Simulation summary

Fe2MnSi (Fm-3m)
functional: r²SCAN
reflectance at 450 nm: 54 %
reflectance at 550 nm: 50 %
reflectance at 633 nm: 49 %
reflectance at 650 nm: 49 %

VRu2Ir6 (C2/m)
functional: r²SCAN
D(EF) with spin-orbit interaction: 0.95 per eV per atom
spin-orbit-corrected cohesive energy E_coh: 6.32 eV per atom

C36H26S4 (P-1)
functional: r2SCAN+rVV10
electron band mass: 1.80 mₑ

CaCu2Si (Cmcm)
functional: r²SCAN
ħω_p (intraband, unscreened): 4.39 eV
lowest principal unscreened plasma frequency: 3.34 eV
energy of the lowest-lying plasmon: 13.34 eV
plasmonic quality factor −ε1/ε2 at 633 nm: 0.01
total solar absorptance of an opaque surface: 45 %
VLT (10 nm film): 42 %

C12H15ClO3 (P-1)
functional: r2SCAN+rVV10 shifted to the HSE06 gap
zero-frequency electronic refractive index: 1.75
electronic dielectric constant: 3.06
refractive index n (λ = 589 nm): 1.80
birefringence in the long-wavelength limit: 0.320
birefringence Δn at 589 nm: 0.389
V-number: 19

RbYbCoO3 (Cmcm)
functional: r2SCAN+U shifted to the HSE06 gap
zero-frequency electronic refractive index: 1.77
electronic dielectric constant: 3.15
refractive index n (λ = 589 nm): 1.81
birefringence in the long-wavelength limit: 0.124
birefringence Δn at 589 nm: 0.142
V-number: 31

NiSc2N2 (I4/mmm)
functional: r²SCAN
remark: metallic, and in good metals electrons carry most of the heat
ratio of bulk modulus to shear modulus: 1.61
vl: 8.28 km s⁻¹
transverse acoustic velocity: 4.83 km s⁻¹
average sound velocity: 5.36 km s⁻¹
Debye temperature: 703 K
glass limit of κ_lat: 1.9 W/(m K)

C12H28O4P2Se4 (P-1)
functional: r2SCAN+rVV10
me* (2° from [100]): 28 mₑ

Cs2Na2NpS4 (C2/m)
functional: r2SCAN+rVV10 shifted to the HSE06 gap
refractive index at 589 nm at 10° to the c axis: 2.06
refractive index at 589 nm nearly normal to the ac plane: 2.17
n(589 nm) at 31° from the a axis: 2.18

FeInF6 (R-3)
functional: HSE06
theoretical VBM–CBM gap: 5.13 eV

EuTc2O8 (P-3m1)
functional: r2SCAN+rVV10
intraband plasma frequency: 0.51 eV
rms band velocity at the Fermi level: 0.96 ×10⁵ m/s
electrical resistivity times electron MFP: 270 ×10⁻¹⁶ Ω m²
min. plasma freq.: 0.40 eV
ħω_p (max): 0.56 eV
resistivity–mean free path product along the best axis: 232 ×10⁻¹⁶ Ω m²

La4Bi2AsSe (P2/m)
functional: r2SCAN+rVV10
ħω_p (intraband, unscreened): 3.00 eV
lowest principal unscreened plasma frequency: 2.95 eV
energy of the lowest-lying plasmon: 0.83 eV
width of the transparent region above the plasmon frequency: 0.14 eV
total solar absorptance of an opaque surface: 65 %
VLT (10 nm film): 44 %